r²SCAN run on F at the bcc Mo Σ9 (221)[1-10] symmetric tilt GB, area per solute atom of 0.89 nm² (remark: this method missed its lab check) finished: impurity segregation energy from substitutional solution in bulk molybdenum, energetically most favourable site (negative if bound) = -2.94 eV